First-principles data

DFT (r2SCAN) predicts that cubic Ba3BiO (space group Pm-3m, cubic) has a formation energy of -1.72 eV/atom.
DFT (PBEsol) predicts that trigonal RbCdYCl6 (space group P312, trigonal) has a formation energy of -1.91 eV/atom.
DFT-LDA predicts that orthorhombic Mg2Zn2S3Te (space group Amm2, orthorhombic) has a formation energy of -1.04 eV/atom.
WC gives monoclinic LiPS (space group P21/m, monoclinic) (remark: doubtful: it includes the strain energy of another functional's geometry) a formation energy of -0.66 eV/atom.
TPSS gives monoclinic YNbSe4 (space group C2/c, monoclinic) (remark: doubtful: it includes the strain energy of another functional's geometry) a formation energy of -1.14 eV/atom.
r2SCAN+D3(BJ) predicts that rhombohedral Ca2CdWO6 (space group R3, rhombohedral) (remark: doubtful: it includes the strain energy of another functional's geometry) has a formation energy of -2.65 eV/atom.
DFT-LDA gives rhombohedral Sc2SeS (space group R-3m, rhombohedral) a formation energy of -1.98 eV/atom.
DFT (r2SCAN) gives orthorhombic SbBPAs (space group Pmm2, orthorhombic) a formation energy of 0.08 eV/atom.
SevenNet-l3i5+D3(BJ) (machine-learned potential) gives rhombohedral MgY2SiO6 (space group R-3, rhombohedral) a formation energy of -3.23 eV/atom.
hybrid DFT (HSE06) predicts that tetragonal Sr2CuInO3Se (space group P4/nmm, tetragonal) has a formation energy of -1.90 eV/atom.
hybrid DFT (HSE06) gives MgCuP (space group P4/nmm) (remark: doubtful: it includes the strain energy of another functional's geometry) a formation energy of -0.51 eV/atom.
DFT (r2SCAN) predicts that tetragonal Pt5GaP (space group P4/mmm, tetragonal) has a formation energy of -0.50 eV/atom.
PET-OMat-S (machine-learned potential) gives orthorhombic BaSrCo2Ga2Sn4 (space group Amm2, orthorhombic) a formation energy of -0.35 eV/atom.
DFT (PBEsol) gives cubic Ba2LuAsO6 (space group Fm-3m, cubic) a formation energy of -2.73 eV/atom.
DFT (r2SCAN) gives cubic K2SnTaO6 (space group Fm-3m, cubic) a formation energy of -2.22 eV/atom.
hybrid DFT (HSE06) gives orthorhombic WRuCoCu (space group Pmmm, orthorhombic) (remark: doubtful: the cells may be in different spin or electronic states, so their differences needn't come from the stated change) a formation energy of 0.37 eV/atom.
hybrid DFT (HSE06) gives monoclinic Cs2Li2SnO4 (space group C2/m, monoclinic) (remark: doubtful: it includes the strain energy of another functional's geometry) a formation energy of -1.60 eV/atom.
DFT (r2SCAN) gives tetragonal ZnLaSn (space group P4/nmm, tetragonal) a formation energy of -0.64 eV/atom.
hybrid DFT (HSE06) gives rhombohedral PbTi2SnO6 (space group R3m, rhombohedral) a formation energy of -2.33 eV/atom.
DFT (PBEsol) gives orthorhombic SrLuCuS3 (space group Cmcm, orthorhombic) a formation energy of -1.74 eV/atom.
MACE-MPA-0 (machine-learned potential) predicts that tetragonal RbNa2TeH (space group P4/mmm, tetragonal) has a formation energy of -0.58 eV/atom.
DFT (r2SCAN) predicts that CaAg2Zn2 (space group I4/mmm) has a formation energy of -0.20 eV/atom.
DFT (r2SCAN) gives CaCdO2 (space group Pnma) a formation energy of -2.15 eV/atom.
BEEF-vdW gives rhombohedral NaAuF6 (space group R-3, rhombohedral) a formation energy of -1.50 eV/atom.